third transition state in the aqueous cleavage of the Ge-O bond of Ge(OH)3-OSiH3 (a cluster model of SiGe's oxide) by acid hydrolysis with H3O⁺, 1 further explicit water, etchant at 1 mol/L, associative path; at this point: Ge-O breaks and H transfer | ωB97M-V/SMD//B3LYP-D4 | Ge(central)–O(leaving) Wiberg index: 0.08 | IAO net charge q(Ge) of the central atom: 1.80 e | IAO charge on the leaving O: -0.87 e
second transition state in the aqueous cleavage of the Ge-O bond of Ge(OH)3-OSiH3 (a cluster model of SiGe's oxide) by acid hydrolysis with H3O⁺, 2 further explicit waters, etchant at 1 mol/L, associative path; at this point: H transfer | ωB97M-V/SMD//B3LYP-D4 | Ge(central)–O(leaving) Wiberg index: 0.51 | IAO net charge q(Ge) of the central atom: 1.75 e | IAO charge on the leaving O: -0.89 e